With TASK, we obtain for C substituting for As in GeAs2Te4 (R-3m) (1 in 8) a calculated occupied-unoccupied gap of 0.000 eV.